First-principles data

Q: What does DD-RSH-CAM give for N on S's site in galena (PbS) in Fm-3m (remark: this method missed its lab check)?
A: The maximum stable charge state is 0.00 e and the minimum stable charge q$_{min}$ is -1 e.

Task: estimate the r²SCAN+rVV10 with HSE06 band edges result for Mn on Ga's site in GaAlSb2 in P-4m2 (an ordered alloy) (remark: a further charge may be stable; this method missed its lab check).
Answer: maximum stable charge state 0.00 e and minimum stable charge q$_{min}$ -1 e